First-principles data

bulk diffusion of O in Cu
functional: r2SCAN+rVV10
remark: the same calculation in r2SCAN missed its lab check
energy penalty for substitutional occupancy by O relative to its most stable state there: 0.29 eV
energy of the O interstitial relative to the lowest-energy O configuration there: 0.00 eV